Simulation summary

| crystal | case | functional | remark | lower limit of log10 of the uptake-rate ratio Cu(111)/SiO2 at 150 °C | orders of magnitude by which uptake on Cu(111) is faster than on SiO2 at 150 °C, upper limit |
|---|---|---|---|---|---|
| pair of bare Cu(111) and, as its reference, amorphous SiO2 with 4.1 OH/nm² | initial uptake of (cyclopentadienyl)tris(dimethylamido)hafnium after the inhibitor methanesulfonic acid (100 Pa; a full layer wherever it stays), precursor pressure of 10 Pa | transition-state theory on rev-vdW-DF2//r2SCAN+rVV10 (no better than guessing on published processes) | this method missed its lab check on sticking probabilities; first steps on ideal surfaces, not a film's selectivity; one patch of a glass that a learned potential made; the limits are for a further step that takes 1 s or no time; the slab has a lower form; this approach missed its lab check on selectivity; uptake on Cu(111) is rough; uptake on SiO2 is rough | -1.4 | 11.5 |